Simulation summary

Calculations on Y2NiPd (P2_1/m, #11) with r2SCAN yield a plasma energy of 3.58 eV, a root-mean-square Fermi velocity of 3.83 ×10⁵ m/s, a ρ0 × λ of 15.4 ×10⁻¹⁶ Ω m², a minimum plasma frequency of 2.85 eV, a largest principal plasma frequency of 4.08 eV and a resistivity–mean free path product along the best axis of 12.4 ×10⁻¹⁶ Ω m².